Compound	Symmetry	System	Functional	max. atomic spin moment m$_{s}$ [μ_B]
Hf3VO8	C2/m	-	r2SCAN meta-GGA	0.826
InGaAs2	P3m1	neutral In vacancy (site 1 of 3), 48-atom cell	DFT (PBE)	0.267
LiCoPO$_{4}$ (100) surface	I$\bar{4}$	film thickness 11.9 Å	WC	2.594
Cd$_{2}$SeTe	P3m1	neutral vacancy on the cadmium sublattice (V$_\text{Cd}$) (site 2 of 6), 36 atoms per supercell	PBE+D3(BJ)	0.000